DFT results

formula; case; method; remark; interatomic distance from the attacked Si center to the leaving-group C [Å]; interatomic distance from the attacked Si center to the Cl of the reacting molecule [Å]; d(Cl_molecule–H_transferred) [Å]; C(leaving)–H(transferred) distance [Å]
amorphous Si40O40N18C10H14 cell representing SiOCN with 11 at.% H; reaction Si-C + HCl → Si-Cl + H-C of one molecule with one Si-C bond, at one 1.88 Å bond picked as typical, with the attacked Si bonded to 2 O and 2 C, and the leaving C to 2 H and 2 Si at angles of 106°, 107° and 120° to the bond, with the molecule beside it, before it reacts; r²SCAN+rVV10; the glass is a bond-switching model; 1.88; 4.13; 1.32; 4.48